SbScSeTe2, 2D form / GGA-PBEsol / ionization potential 5.1 eV
WS2, sheet / DFT-LDA / ionization potential 5.9 eV
BiS3Sb, 2D form, lattice parameters set to BiSbSe3 values / rSCAN (remark: doubtful) / ionization potential 6.6 eV
Hf3S5Se, 2D form, biaxially strained in plane by +0.75% / GGA-PBEsol / ionization potential 6.2 eV